Computed values

Compound & Symmetry & Theory & Remark & Mean atomic volume [A^3/atom] \\
\hline
RuNi4Ag3 & P1 & r2SCAN meta-GGA & doubtful & 13.6 \\
Co3NiCu2 & P-6m2 & DFT (PBEsol) & - & 10.7 \\
SrPtAl3 intermetallic & #42 & BLYP & - & 22.3 \\
Ta3Ga2N & P4132 & DFT (PBEsol) & - & 14.0 \\
potassium silver antimonide (K3Ag3Sb2) & #166 & vdW-DF3-opt2 & - & 30.1 \\
AlNbC2 & R-3m & DFT (PBEsol) & - & 10.3 \\
HfZrN2O & #107 & r2SCAN meta-GGA & - & 17.5 \\
K2CdGeSe4 & I-4 & PET-OMat-S (machine-learned potential) & - & 32.2 \\
NbCu2 & Immm & DFT (PBEsol) & doubtful: it relaxed to a cell whose proportions differ from the given one's by over 8% & 13.5 \\
Fe2Ru4MgGa intermetallic & #123 & MACE-MPA-0 (machine-learned potential) & - & 13.7 \\
Ti2Ge & P-62m & DFT (PBEsol) & - & 15.9 \\
indium aluminum nitride (In3AlN4) & #166 & r2SCAN+rVV10 & - & 11.4 \\
rhodium platinum germanide (RhPtGe2) & #31 & r2SCAN meta-GGA & - & 15.7 \\
Sc2ZnAl intermetallic & #123 & DFT (PBEsol) & - & 18.4 \\
Sc4ZrZn intermetallic & #123 & r2SCAN meta-GGA & - & 22.6 \\
α-platinum dioxide & #164 & rev-vdW-DF2 & - & 11.7 \\
barium gallate & #182 & SOGGA11 & - & 17.2 \\
SnNi2Se2S & C2/m & DFT (PBEsol) & - & 17.7 \\
magnesium nickel sulfide (Mg2NiS4) & #65 & r2SCAN meta-GGA & - & 18.5 \\
W5Mo3 intermetallic & #123 & PET-OMat-S (machine-learned potential) & - & 16.0 \\
AlB2-type NbB2 & P6/mmm & PET-OMAD-S (machine-learned potential) & - & 9.1 \\
Mg2Zn3Se4Te & #8 & SevenNet-l3i5+D3(BJ) (machine-learned potential) & - & 25.1 \\
barium calcium palladium oxide (BaCa3Pd2O6) & #5 & DFT (PBEsol) & - & 14.1 \\
zirconium palladium platinum arsenide (Zr3Pd3PtAs4) & #8 & r2SCAN meta-GGA & - & 20.4 \\